First-principles data

dissociation of adsorbed O3 into adsorbed O2 and O on Ir(111) at an EtCp precoverage of 1.2 nm⁻², 1.61 nm² cell by rev-vdW-DF2 (remark: not checked against measurements; an adsorbed state may be short-lived; it may split as it lands) -> reaction energy relative to isolated adsorbed species, without coadsorbate interactions -2.05 eV